DFT results

Crystal & Space group & System & Method & Remark & Defect formation energy [eV] \\
\hline
NaPdPS4 & Fmmm & neutral Pd interstitial, 28-atom cell, from the pure elements & DFT-LDA & doubtful: it includes the strain energy of another functional's geometry & 0.97 \\
Y8CTe4Se3 & R-3m & neutral V_{Y} center (13-fold site), supercell size: 32 atoms, reference: pure elements & r2SCAN+SOC & doubtful: it includes the strain energy of another functional's geometry & 1.67 \\
PbTiO3 & P21/m & neutral Pb vacancy, 30-atom cell, from the pure elements & r2SCAN meta-GGA & - & 4.58 \\
PdPt5 & P4/mmm & neutral B_{i} center, 24-site supercell, μ_Pt at the Pt-rich limit & r2SCAN+SOC & doubtful: it includes the strain energy of another functional's geometry & -0.35 \\
MoRb2Br5I & I4mm & neutral V_{Mo} center, supercell size: 36 atoms, reference: pure elements & AM05 & doubtful: it includes the strain energy of another functional's geometry & 2.29 \\
Zn3Hg4CdTe8 & Cmm2 & neutral Zn_{Hg} center (site 1 of 3), supercell size: 32 atoms, reference: pure elements & DFT-LDA & doubtful: it includes the strain energy of another functional's geometry & -0.12 \\
KHO & P2_1/c & neutral He_{i} center, supercell size: 24 atoms, reference: pure elements & r2SCAN+D3(BJ) & - & 0.49 \\
AuSr8P5 & I-4 & neutral V_{Sr} center (site 1 of 2), supercell size: 28 atoms, reference: pure elements & HSE06 hybrid DFT & doubtful: it includes the strain energy of another functional's geometry & 4.27 \\